According to r²SCAN, Cs<sub>3</sub>AmSb<sub>2</sub>O<sub>6</sub> (P-3m1, trigonal) has a quadrupole coupling size (O) of 5.16 MHz and a highest NQR line (O) of 1.55 MHz. According to r²SCAN, Ag<sub>2</sub>ZnIn (P4mm, tetragonal) has a quadrupole coupling size (In) of 165 MHz and a highest NQR line (In) of 27.5 MHz.